Simulation summary

NiTaTe5 (#63) by BEEF-vdW -> volume 28.3 Å³/atom
AmS2 (#11) by HISS (remark: not the ground state) -> largest spin moment on one atom 5.741 μB
NbCu3O4 (#121) by MACE-MPA-0+D3(BJ) (machine-learned potential) -> lowest optical phonon at the zone centre (negative if imaginary) -53.05 cm⁻¹
ZrNa2SeO6 (#148), in the unit cell of Na2ZrTeO6 by GGA-PBEsol -> mean distance to the nearest neighbour 2.011 Å, mean distance from the Se site to its 6 nearest neighbours 1.836 Å